Simulation summary

Y$_6$RuO$_{12}$ [No. 148] / r²SCAN / K$_0$ 153 GPa
Ba$_4$PdZn$_3$ [No. 25] / r²SCAN / K$_0$ 20 GPa
orthorhombic perovskite NdTiO$_3$ / r2SCAN+U / K$_0$ 182 GPa
SrMg$_5$Al$_2$ [No. 71] / r²SCAN / K$_0$ 39 GPa